Simulation summary

formula & symmetry & theory & calculated VBM–CBM gap [eV] \\
\hline
Y$_2$CBr$_2$ & R$\bar{3}$m & DD-RSH-CAM & 1.88 \\